Calculated properties

ytterbium-doped ZrO2 in the polar Pca2_1 phase, Yb on 6.25% of cation sites with compensating V_O on 1.56% of O sites (zero stress, one Zr30Yb2O63 special quasirandom structure (SQS)) was studied in PBEsol (remark: not checked against measurements), where its B_VRH equals 205 GPa and its VRH shear modulus equals 95 GPa.
Within r²SCAN, cadmium-doped Hf0.5Zr0.5O2 in the polar Pca2_1 phase, Cd on 9.38% of cation sites with compensating V_O on 4.69% of O sites (zero stress, one Zr15Hf14Cd3O61 special quasirandom structure (SQS)) (remark: not checked against measurements; the polar phase is strongly distorted; a more distorted form of the stress-free polar phase is lower) is found to have a B_VRH of 190 GPa and a VRH shear modulus of 70 GPa.
Within LDA, polar orthorhombic (Pca21) HfO2 with V on 6.25% of the cation sites and N on 3.12% of the anion sites (zero stress, one Hf30V2O62N2 special quasirandom structure (SQS)) (remark: not checked against measurements) is found to have a B_VRH of 210 GPa and a VRH shear modulus of 112 GPa.
polar orthorhombic (Pca21) HfO2 with N on 6.25% of the anion sites and compensating vacancies on 3.12% of the O sites (stress-free, Hf32O58N4 cell) was studied in HSE06 (remark: not checked against measurements), where its B_VRH equals 220 GPa and its VRH shear modulus equals 108 GPa.
Within r2SCAN+rVV10, t-Hf0.5Zr0.5O2 (space group P42/nmc) co-doped with 3.12% Gd and 3.12% Ga on cation sites plus 1.56% compensating V_O per O site (zero stress, one Hf15Zr15GdGaO63 special quasirandom structure (SQS)) (remark: not checked against measurements; the tetragonal cell is distorted, and is tetragonal only on average) is found to have a B_VRH of 177 GPa and a VRH shear modulus of 56 GPa.
t-HfO2 (space group P42/nmc) co-doped with 6.25% Al and 3.12% Si on cation sites plus 1.56% compensating V_O per O site (zero stress, one Hf29Al2SiO63 special quasirandom structure (SQS)) was studied in r2SCAN+rVV10 (remark: not checked against measurements; the tetragonal cell is distorted, and is tetragonal only on average), where its B_VRH equals 206 GPa and its VRH shear modulus equals 68 GPa.
polar orthorhombic (Pca21) ZrO2 with Ta on 3.12% of the cation sites and N on 1.56% of the anion sites (stress-free, one quasi-random Zr31TaO63N cell) was studied in r2SCAN+rVV10 (remark: not checked against measurements), where its B_VRH equals 212 GPa and its VRH shear modulus equals 110 GPa.
Within r2SCAN+rVV10, calcium-doped HfO2 in the polar Pca2_1 phase, Ca on 6.25% of cation sites with compensating V_O on 3.12% of O sites (zero stress, one Hf30Ca2O62 special quasirandom structure (SQS)) (remark: not checked against measurements) is found to have a B_VRH of 214 GPa and a VRH shear modulus of 105 GPa.
Within r2SCAN+rVV10, tetragonal (P42/nmc) Hf0.5Zr0.5O2 with Yb on 6.25% of the cation sites and compensating vacancies on 1.56% of the O sites (stress-free, one quasi-random Hf15Zr15Yb2O63 cell) (remark: not checked against measurements) is found to have a B_VRH of 200 GPa and a VRH shear modulus of 73 GPa.
HfO2 in the tetragonal P42/nmc structure with Cr replacing 12.5% of the cations, charge-balanced by vacancies on 3.12% of the O sites (zero stress, one Hf28Cr4O62 special quasirandom structure (SQS)) was studied in r2SCAN+rVV10 (remark: not checked against measurements; the tetragonal cell is distorted, and is tetragonal only on average), where its B_VRH equals 214 GPa and its VRH shear modulus equals 90 GPa.
Within r2SCAN+rVV10, zirconium-substituted tetragonal HfO2 (P42/nmc) with a cation doping level of 50% and sequential dopant filling of adjacent cation layers parallel to (100) of the ferroelectric phase (Hf16Zr16O64 cell at its equilibrium lattice parameters) (remark: not checked against measurements) is found to have a B_VRH of 203 GPa and a VRH shear modulus of 74 GPa.
Within r2SCAN+rVV10, monoclinic HfO2 of space group P21/c doped with Sc at a 12.5% cation-site fraction and F at a 6.25% anion-site fraction (zero stress, one Hf28Sc4O60F4 special quasirandom structure (SQS)) (remark: not checked against measurements) is found to have a B_VRH of 202 GPa and a VRH shear modulus of 99 GPa.
polar orthorhombic (Pca21) Hf0.5Zr0.5O2 with La on 3.12% of the cation sites and Ta on 3.12% of the cation sites (stress-free, one quasi-random Hf15Zr15LaTaO64 cell) was studied in r²SCAN (remark: not checked against measurements), where its B_VRH equals 203 GPa and its VRH shear modulus equals 107 GPa.
ZrO2 in the monoclinic P21/c structure, La content 6.25% of cation sites, oxygen-vacancy content 1.56% compensating and 1.56% uncompensated, per oxygen site (zero stress, one Zr30La2O62 special quasirandom structure (SQS)) was studied in r2SCAN+rVV10 (remark: not checked against measurements; the gap is narrow, which makes responses unsure), where its B_VRH equals 154 GPa and its VRH shear modulus equals 85 GPa.
polar orthorhombic ZrO2 whose cation sites are 6.25% Al and 3.12% Ge, with 1.56% of the O sites vacant to compensate (zero stress, one Zr29Al2GeO63 special quasirandom structure (SQS)) was studied in r2SCAN+rVV10 (remark: not checked against measurements; the polar phase is strongly distorted), where its B_VRH equals 196 GPa and its VRH shear modulus equals 79 GPa.
P21/c monoclinic ZrO2 with 6.25% La and 3.12% Ti cation-site substitution and 1.56% compensating O-site vacancies (zero stress, one Zr29La2TiO63 special quasirandom structure (SQS)) was studied in r2SCAN+rVV10 (remark: not checked against measurements), where its B_VRH equals 158 GPa and its VRH shear modulus equals 84 GPa.